- a-In₂O₃-GeO₂-HfO₂-SnO₂ (molar ratio 41.8:29.8:19.9:8.5): r²SCAN+rVV10 (remark: a learned potential made the glass) density 6.694 g/cm³, Young's modulus 105 GPa, mean coordination of the cations 5.44, mean bond length 2.075 Å, formation energy -2.06 eV/atom
- a-Se₅₄Sb₂₆Ge₂₀: r²SCAN with HSE06's shift (remark: a learned potential made the glass; this method failed a lab check: Tauc gap, between like materials) calculated Tauc gap 1.07 eV
- amorphous As7Ge7S43Te43: r²SCAN+rVV10 (remark: a learned potential made the glass) density 4.260 g/cm³, Young's modulus 17.2 GPa, mean coordination 2.27, mean bond length 2.457 Å, formation energy 0.0117 eV/atom
- amorphous TiO₂/La₂O₃-doped HfO₂ (10.6 mol% TiO₂ and 6.4 mol% La₂O₃): r²SCAN+rVV10 (remark: a learned potential made the glass) density 8.589 g/cm³, Young's modulus 142 GPa, mean coordination of the cations 6.52, mean bond length 2.155 Å, formation energy -3.70 eV/atom